DFT results

We ran PBEsol on tetragonal Cd1 S1 Te2 Zn2 (I-4m2, tetragonal) and found that its average volume per atom is 26.6 Å³ per atom.
We ran r2SCAN+D4 on a neutral fluorine-site vacancy (5-fold site) in tetragonal Ag1 Cs2 F5 (P4/mmm, tetragonal) (cell size N_atoms = 32) and found that its cell spin magnetic moment is 1 μB and its maximum local spin moment is 0.553 μB.
When NbCuSe2 (P63mc) is calculated with r²SCAN, the heat of formation is -0.70 eV per atom.
When rhombohedral Lu4 O9 Sr3 (R3, rhombohedral) is calculated with PBEsol, the heat of formation is -3.31 eV per atom.
When lithium at the zinc position (next to 5 Pd, 1 Ti and 8 Zn) in tetragonal Pd2 Ti1 Zn3 (P4mm, tetragonal) (1 of 12 replaced) is calculated with PBEsol, the density of states within about 0.4 eV of the Fermi energy is 0.561 states/eV per atom, the degree of spin polarisation around E_F is 2.88 % and the maximum local spin moment is 0.477 μB.
We ran PBEsol on boron at the selenium position in rock salt ScSe (Fm-3m, cubic) (1 of 16 replaced) and found that its density of states within about 0.4 eV of the Fermi energy is 0.566 states/eV per atom.
We ran LDA on monoclinic Ni1 Pd1 Sb4 (P21/c, monoclinic) and found that its density of states within about 0.4 eV of the Fermi energy is 0.420 states/eV per atom.
We ran r²SCAN on a neutral Ga-on-Pt antisite in Ba2Pt6GaGe (R-3m) (30-atom cell, from the pure elements) and found that its E_f is 0.48 eV.
We ran PBEsol on a neutral titanium-site vacancy (site 1 of 3) in monoclinic Nb1 O8 Ti3 (Cm, monoclinic) (cell size N_atoms = 36) and found that its density of states within about 0.4 eV of the Fermi energy is 0.402 states/eV per atom.
We ran r2SCAN+SOC on tetragonal Mo2 Nb1 Ta3(110) (P4/mmm, tetragonal) (4.5 Å slab) (remark: doubtful: it includes the strain energy of another functional's geometry) and found that its surface energy σ is 2.74 J m-2.
When sulfur at the nitrogen position (site 2 of 2) in trigonal N1 Ta2 (P-31m, trigonal) (1 of 9 replaced) is calculated with MACE-MPA-0 (machine-learned potential), the substitutional energy is 2.19 eV.
When titanium at the tantalum position in M-type GdTaO4 (C2/c, monoclinic) (1 of 4 replaced) is calculated with RS-DDH, the calculated largest spacing between adjacent energy levels near the Fermi level is 4.239 eV, the calculated gap between the highest occupied and lowest unoccupied levels is 0.812 eV, the cell spin magnetic moment is 27 μB and the maximum local spin moment is 6.933 μB.
We ran PBEsol on orthorhombic Co5 Ir1 Ti2 V4 (Imm2, orthorhombic) and found that its average distance between V and its 14 nearest neighbours is 2.693 Å.
When arsenic at the selenium position in tetragonal Ca2 Se1 Te1 (P4/mmm, tetragonal) (As doping level: 25%) is calculated with LDA (remark: doubtful: differences from other cells or methods may come from unequal k-meshes, smearings or other settings), the maximum local spin moment is 0.000 μB.
We ran BEEF-vdW on orthorhombic Al2 Cu2 Pt1 Ru3 (Fmmm, orthorhombic) and found that its average volume per atom is 13.6 Å³ per atom.
We ran r2SCAN+D3(BJ) on monoclinic Hf2 Te8 Ti1 V1 (C2/m, monoclinic) and found that its average distance between Hf and its 6 nearest neighbours is 2.857 Å.
We ran HSE06 on tetragonal O1 Pr1 Sb1 Zn1(101) (P4/nmm, tetragonal) (3.7 Å slab) and found that its maximum local spin moment is 1.910 μB.
We ran TASK on a neutral aluminum-site vacancy (site 4 of 5) in monoclinic Al5 As6 Ga2 P1 (Cm, monoclinic) (cell size N_atoms = 28) (remark: doubtful: the moment doesn't fit the electron count, so bands are partly filled on this k-mesh) and found that its calculated largest spacing between adjacent energy levels near the Fermi level is 1.776 eV and its calculated gap between the highest occupied and lowest unoccupied levels is 0.000 eV.
We ran r²SCAN on the (110) surface of ErAg2In (Fm-3m) (7.3 Å film) and found that its surface energy σ is 1.03 J m-2.
When tetragonal As2 Cu1 Y1(100) (I4/mmm, tetragonal) (7.7 Å slab) is calculated with HSE06 (remark: doubtful: it includes the strain energy of another functional's geometry), the surface energy σ is 1.19 J m-2.
When tetragonal Ca1 Fe1 Ir1 P2(100) (I-4m2, tetragonal) (3.9 Å slab) is calculated with PBEsol, the avg. NN distance r_NN is 2.366 Å and the slab thickness between the outermost nuclei is 2.368 Å.
When trigonal Ni1 Pd1 Sn2(10-10) (P-3m1, trigonal) (3.5 Å slab) is calculated with PBEsol, the density of states within about 0.2 eV of the Fermi energy is 0.676 states/eV per atom.
We ran MS1 on a neutral Au vacancy in Co2AuSe4 (I41/amd) (28-atom cell) and found that its density of states within about 0.4 eV of the Fermi energy is 0.405 states/eV per atom.
We ran r²SCAN on tetragonal Ag3 Pt2(110) (P42/m, tetragonal) (8.9 Å slab) and found that its density of states within about 0.2 eV of the Fermi energy is 0.547 states/eV per atom.
When hexagonal N2 Sc1 Ta1(11-20) (P63/mmc, hexagonal) (7.6 Å slab) is calculated with r²SCAN, the surface energy σ is 3.01 J m-2.
We ran HSE06 on hexagonal N1 Ti3 Zn1(10-10) (P63/mmc, hexagonal) (14.7 Å slab) (remark: doubtful: it includes the strain energy of another functional's geometry) and found that its surface energy σ is 2.17 J m-2.
When a sheet of MgSn7O8 (Amm2) (1 layer) is calculated with LDA (remark: doubtful: it includes the strain energy of another functional's geometry), the heat of formation is -1.51 eV per atom.
We ran HSE06 on a neutral tellurium-on-bismuth antisite in tetragonal Bi1 In4 Te3 (I4/mmm, tetragonal) (cell size N_atoms = 32) and found that its density of states within about 0.4 eV of the Fermi energy is 0.341 states/eV per atom.
When tetragonal K1 Mn1 Te2(100) (I-4m2, tetragonal) (10.7 Å slab) is calculated with vdW-DF-C09, the magnetic moment per atom is 0.94 μB per atom.
We ran vdW-DF2 on yttrium at the strontium position in triclinic Ba5 Ca4 Sr4 (P-1, triclinic) (1 of 8 replaced) and found that its density of states within about 0.4 eV of the Fermi energy is 1.298 states/eV per atom.
When monoclinic Ge1 Ni1 V1(001) (P21/m, monoclinic) (6.7 Å slab) is calculated with TM (remark: doubtful: it includes the strain energy of another functional's geometry), the surface energy σ is 1.80 J m-2.
We ran optB86b-vdW on the (110) surface of Co2ZnGe (P4/mmm) (6.0 Å film) and found that its density of states within about 0.2 eV of the Fermi energy is 0.990 states/eV per atom.